Simulation summary

Cu1 Fe1 Se1 Te1 (I2_12_12_1) by r²SCAN => maximum magnetic moment on an individual atom 3.38 μ_B, saturation magnetization 0.00 T, ferromagnetic stabilization energy relative to the lowest competing magnetic order -297 meV per magnetic atom